Computed values

compound	symmetry	system	method	result
orthorhombic VCrB2	Amm2	P = 2.5 GPa	HSE12s	frequency of the lowest Γ-point optical mode (negative values denote imaginary frequencies) 291.4 cm^-1
BaIrRhP2	I-4m2	-	PBEsol	frequency of the lowest Γ-point optical mode (negative values denote imaginary frequencies) 79.27 cm^-1; phonon-limited in-plane resistivity ρab at 300 K 32.16 uOhm cm; phonon resistivity ρph parallel to c at T = 300 K 34.56 uOhm cm; electron-phonon coupling parameter 0.514; electron mean free path (EMFP) at 300 K 4.809 nm
trigonal FrRbAg2Te2	P-3m1	-	r2SCAN	frequency of the lowest Γ-point optical mode (negative values denote imaginary frequencies) 35.34 cm^-1
Ca2GeI6	R-3m	-	r2SCAN+D3(BJ)	frequency of the lowest Γ-point optical mode (negative values denote imaginary frequencies) 13.68 cm^-1